Calculated properties

Compound  Space group  Method  Net magnetic moment [μB/atom]
AgScS2  R-3m  r2SCAN meta-GGA  0.00